DFT results

hydrogen-passivated Ge(100)-2×1 surface with one hydrogen atom on each dimer atom, etch step (*Ge)2(*GeH)Ge(NH2) + HCl(g) → (*Ge)2GeCl(NH2) + *GeH2 (HCl breaking the Ge-Ge dimer bond), cell area 1.28 nm²; transition-state theory on rev-vdW-DF2//r²SCAN+rVV10 (remark: r2SCAN+rVV10 missed its lab check on barriers; a higher saddle may lie on the way; a proton is already shared or passed in the adsorbed state); log10 of the rate constant of crossing the barrier in s⁻¹ (from the adsorbed state, 25 °C): -12.5; log10 of the rate constant of crossing the barrier in s⁻¹ (from the adsorbed state, 250 °C): -1.4; log10 of the rate constant of crossing the barrier in s⁻¹ (from the adsorbed state, 600 °C): 4.7
Si(100)-(2×1) with one OH and one H coadsorbed on each dimer in a non-alternating arrangement along the row, C atom (in a molecule with no bond to the surface; bonded to 3 F and C) of intact adsorbed CF3COOH, θ = 0.85 nm⁻²; HSE06 ΔSCF on r²SCAN+rVV10 geometries (remark: not checked against measurements; the surface is metastable, as it has a lower form; at best metastable, as a reacted form is lower; less sure, as electrons probably drifted into a level that the hole pulls down); core-level C 1s binding-energy shift (relative to C bonded to 3 F and C in gaseous CF3COOH): -1.60 eV
the reaction chd* → cyclo[CH2CHCHCHCHCH]* + H* on Rh(111) precovered with 11.9 H per nm², 1.01 nm² cell, chd: 1,3-cyclohexadiene; rev-vdW-DF2 (remark: this method missed its lab check on clean surfaces' barriers; any barrier to entering the layer is left out); energy of the transition state relative to the gas-phase reactant: -1.44 eV
a-In–Ga–Zn–O with cation ratio In:Ga:Zn = 2:1:2, O atom (bonded to 1 In, 1 Ga and 2 Zn; 3.51 Å from the defect) at an O vacancy (charge +2; the missing O was bonded to 2 In and 1 Zn; nearest metals In at 2.3 Å, Zn at 2.6 Å, Zn at 2.8 Å, In at 2.9 Å and Zn at 3.2 Å); HSE06 on r²SCAN geometries (remark: such values missed their lab check; a learned potential made the glass); quadrupole coupling C_Q of ¹⁷O: 1.16 MHz
Ti₂AlN in P6₃/mmc, Li diffusion via vacancies, substituting for Al, as a complex with a vacant Al site; PBEsol on r²SCAN geometries (remark: not checked against measurements; activation energies built on it missed their lab check); migration barrier (within the (001) plane): 0.80 eV; top of the highest hop in which the guest moves (above the lowest guest-vacancy pair): 0.67 eV
aqueous cleavage of the Si-C bond of Si(OH)2-CH2 in the ring Si(OH)2CH2(SiH2CH2) (a cluster model of SiC or SiCO) by F⁻, 3 added explicit waters, c(etchant) = 1 mol/L, along the associative path; LC-ωPBE-D3(BJ)/SMD//B3LYP-D4 (remark: this method missed its lab check); Gibbs energy of the reactant complex relative to the separated reactants (25 °C): 23.1 kJ/mol; Gibbs energy of the first transition state relative to the separated reactants (Si-F forms, 25 °C): 57.8 kJ/mol; Gibbs energy of the intermediate relative to the separated reactants (adduct, 25 °C): 51.9 kJ/mol; Gibbs energy of the second transition state relative to the separated reactants (Si-C breaks and H transfer, 25 °C): 85.6 kJ/mol; Gibbs energy of the product complex relative to the separated reactants (25 °C): -124.8 kJ/mol
non-crystalline In-Ga oxide of metal composition In:Ga = 2:1, O atom (bonded to 3 In and 1 Ga at 1.92 to 2.40 Å), quenched, defect-free, sample ID 6; HSE06 on r²SCAN geometries (remark: such values missed their lab check; a learned potential made the glass); quadrupole coupling C_Q of ¹⁷O: 2.23 MHz
α-cristobalite SiO2(101) with 4.9 single silanols per nm², C atom (in C7H9MgO3; bonded to H, 2 C and Mg) of the adsorbed product of the step O-Mg(EtCp)* + O3 → O-Mg(EtCpO3)* (earlier: Mg(EtCp)2 binds at O-H and loses EtCp as EtCpH), coverage 0.61 per nm²; r²SCAN ΔSCF on r²SCAN+rVV10 geometries (remark: its lab check passed, but had no case like this; the product may have lower forms); core-level C 1s binding energy (from the vacuum level of the adsorbate-free surface, calibrated to one measured line): 288.69 eV